Simulation summary

crystal & case & functional & remark & ΔE_rxn (separated reactants → adsorbed products) [eV] \\
\hline
SiOCH, modeled as methylated amorphous SiO₂ with 2.8 Si-CH₃ and 1.4 OH per nm² & reaction O-H* + SiH(NMe2)3 → O-SiH(NMe2)2* + HNMe2 (SiH(NMe2)3 = tris(dimethylamino)silane), 1.45 nm² cell & optB88-vdW//r²SCAN+rVV10 & not checked against measurements; one patch of a glass that a learned potential made; the gaseous product is hardly bound there; the slab may have a lower form & -0.82 \\